DFT results

| Formula | Space group | Case | Functional | Remark | Highest zone-center phonon frequency [cm-1] |
|---|---|---|---|---|---|
| rhombohedral Bi$_2$PbSnO$_6$ | R-3 | - | PET-MAD-S 1.6 (machine-learned potential) | without LO-TO splitting | 605 |
| rhombohedral BaCaF$_2$ | R-3m | - | PET-MAD-S 1.6 (machine-learned potential) | without LO-TO splitting | 307 |
| monoclinic Ba$_3$Pd$_3$Zn$_3$GaSi$_2$ | Cm | - | r2SCAN | without LO-TO splitting | 308 |
| Mo3Ni | Pm-3n | on the lattice of Ta3Ni | PBEsol | without LO-TO splitting | 200 |
| SrPdCuGe2 | I-4m2 | - | PBEsol | without LO-TO splitting | 214 |
| Sr2NiZnN | P4/mmm | - | MACE-MPA-0 (machine-learned potential) | without LO-TO splitting | 687 |
| orthorhombic Sc$_2$Co$_4$BCSi$_2$ | Amm2 | - | PET-OMat-S (machine-learned potential) | without LO-TO splitting | 538 |
| trigonal In$_3$Ga$_5$Se$_5$S$_3$ | P3m1 | at 3 GPa | rVV10 | without LO-TO splitting | 313 |
| rhombohedral Ga$_5$N$_3$As$_2$ | R3m | - | r2SCAN | without LO-TO splitting | 645 |
| hexagonal K$_2$HfH$_6$ | P-62m | - | PBEsol | without LO-TO splitting | 1406 |
| trigonal Ag$_2$TiF$_6$ | P-31m | - | HSE06 | without LO-TO splitting | 608 |
| Fe3Si | Fm-3m | - | PBEsol | without LO-TO splitting | 349 |